DFT results

a shorted capacitor of wurtzite Al0.67Sc0.33N (0001) between Rh(111) electrodes, 8 cation planes thick, ordered alloy with zigzag chains of the rarer cation, fcc Rh strained to fit the film, abrupt single-domain model; r2SCAN+rVV10 (remark: not checked against measurements); minimum principal strain of the electrode matched to the film (tensile positive) 0.9 %; maximum in-plane principal strain applied to the electrode to match the film (positive for tension) 1.4 %
wurtzite-phase Al0.67Sc0.33N(0001) film with top and bottom TiN(001) electrodes shorted together, single-domain film of 8 cation layers, zigzag-chain ordering of the minority cation, abrupt interfaces, rocksalt TiN coherently strained to the film; r2SCAN+rVV10 (remark: not checked against measurements); minimum principal strain of the electrode matched to the film (tensile positive) -5.6 %; maximum in-plane principal strain applied to the electrode to match the film (positive for tension) -1.4 %
short-circuited SrRuO3/PbZr0.5Ti0.5O3/SrRuO3 (001) capacitor with a tetragonal P4mm film and RuO2-terminated electrodes, 17 cation planes thick, ending in PbO, ordered alloy, cubic perovskite SrRuO3 strained to fit the film, abrupt single-domain model; r2SCAN+rVV10 (remark: not checked against measurements); minimum principal strain of the electrode matched to the film (tensile positive) 1.7 %; maximum in-plane principal strain applied to the electrode to match the film (positive for tension) 1.7 %
wurtzite-phase AlN(0001) film with top and bottom TiN(110) electrodes shorted together, tFE = 8 cation layers, TiN (rock salt) strained to the FE, abrupt interfaces, single domain; r2SCAN+rVV10 (remark: not checked against measurements); minimum principal strain of the electrode matched to the film (tensile positive) 3.9 %; maximum in-plane principal strain applied to the electrode to match the film (positive for tension) 6.0 %
a shorted capacitor of wurtzite AlN (0001) between Si-ended NiSi2(001) electrodes, 8 cation planes thick, fluorite-type NiSi2 strained to fit the film, abrupt single-domain model; r2SCAN+rVV10 (remark: not checked against measurements); minimum principal strain of the electrode matched to the film (tensile positive) 0.0 %; maximum in-plane principal strain applied to the electrode to match the film (positive for tension) 3.9 %
a shorted capacitor of wurtzite AlN (0001) between NiO2-ended LaNiO3(001) electrodes, 8 cation planes thick, cubic perovskite LaNiO3 strained to fit the film, single domain; r2SCAN+rVV10 (remark: not checked against measurements); minimum principal strain of the electrode matched to the film (tensile positive) -3.7 %; maximum in-plane principal strain applied to the electrode to match the film (positive for tension) 0.1 %
TiC/o-Hf0.5Zr0.5O2/TiC stack in short circuit ((001)-oriented Pca2_1 film, Ti-terminated (111) electrodes), d = 8 cation planes, ordered cation sublattice, B1-phase TiC strained to be commensurate with the film, one domain, abrupt junctions, P referred to the cubic fluorite parent phase; r2SCAN+rVV10 (remark: not checked against measurements); minimum principal strain of the electrode matched to the film (tensile positive) -1.1 %; maximum in-plane principal strain applied to the electrode to match the film (positive for tension) -0.8 %
capacitor stack at 0 V (film: wurtzite GaN (0001), both electrodes: B-terminated ZrB2 (0001)), thickness = 8 cation planes, misfit strain applied to the AlB2-type ZrB2 electrodes, abrupt interfaces and a single domain assumed; r2SCAN+rVV10 (remark: not checked against measurements); minimum principal strain of the electrode matched to the film (tensile positive) 0.5 %; maximum in-plane principal strain applied to the electrode to match the film (positive for tension) 0.5 %
orthorhombic (Pca2_1) Hf0.5Zr0.5O2(001) ferroelectric capacitor with V(110) electrodes at zero bias, single-domain ordered-alloy slab with 8 cation planes, bcc vanadium strained to fit it, atomically abrupt interfaces, polarization measured from the cubic fluorite structure; r2SCAN+rVV10 (remark: not checked against measurements); minimum principal strain of the electrode matched to the film (tensile positive) 1.7 %; maximum in-plane principal strain applied to the electrode to match the film (positive for tension) 3.5 %
wurtzite Al0.67Sc0.33N(0001) thin-film capacitor with its top and bottom Al(111) electrodes shorted together, single-domain ordered-alloy slab with 6 cation planes, minority cations forming zigzag chains, fcc aluminum strained to fit the slab, atomically abrupt interfaces; r2SCAN+rVV10 (remark: not checked against measurements); minimum principal strain of the electrode matched to the film (tensile positive) 0.0 %; maximum in-plane principal strain applied to the electrode to match the film (positive for tension) 0.5 %
a shorted capacitor of tetragonal (P4mm) PbTiO3 (001) between Co-ended CoAl(001) electrodes, 17 cation planes thick, ending in PbO, CsCl-type CoAl strained to fit the film, abrupt single-domain model; r2SCAN+rVV10 (remark: not checked against measurements); minimum principal strain of the electrode matched to the film (tensile positive) -2.6 %; maximum in-plane principal strain applied to the electrode to match the film (positive for tension) -2.6 %
a shorted capacitor of wurtzite AlN (0001) between W(111) electrodes, 8 cation planes thick, bcc W strained to fit the film, abrupt single-domain model; r2SCAN+rVV10 (remark: not checked against measurements); minimum principal strain of the electrode matched to the film (tensile positive) 4.3 %; maximum in-plane principal strain applied to the electrode to match the film (positive for tension) 4.3 %
a shorted capacitor of polar (Pca21) ZrO2 (001) between Mo-ended MoN(0001) electrodes, 8 cation planes thick, NiAs-type MoN strained to fit the film, abrupt single-domain model, polarization counted from cubic fluorite; r2SCAN+rVV10 (remark: not checked against measurements); minimum principal strain of the electrode matched to the film (tensile positive) -7.6 %; maximum in-plane principal strain applied to the electrode to match the film (positive for tension) 2.4 %
short-circuited SrIrO3/PbZr0.5Ti0.5O3/SrIrO3 (001) capacitor with a tetragonal P4mm film and IrO2-terminated electrodes, 17 cation planes thick, ending in PbO, ordered alloy, cubic perovskite SrIrO3 strained to fit the film, abrupt single-domain model; r2SCAN+rVV10 (remark: not checked against measurements); minimum principal strain of the electrode matched to the film (tensile positive) 0.7 %; maximum in-plane principal strain applied to the electrode to match the film (positive for tension) 0.7 %
a shorted capacitor of tetragonal (P4mm) PbTiO3 (001) between Al(001) electrodes, 17 cation planes thick, ending in TiO2, fcc Al strained to fit the film, abrupt single-domain model; r2SCAN+rVV10 (remark: not checked against measurements); minimum principal strain of the electrode matched to the film (tensile positive) -2.6 %; maximum in-plane principal strain applied to the electrode to match the film (positive for tension) -2.6 %
wurtzite-type Al0.67Sc0.33N(0001) capacitor with Al-terminated RhAl(001) electrodes at zero bias, 8-cation-plane alloy film, zigzag-chain minority-cation order, CsCl-type RhAl strained to match, abrupt contacts, single-domain state; r2SCAN+rVV10 (remark: not checked against measurements); minimum principal strain of the electrode matched to the film (tensile positive) -5.3 %; maximum in-plane principal strain applied to the electrode to match the film (positive for tension) -1.1 %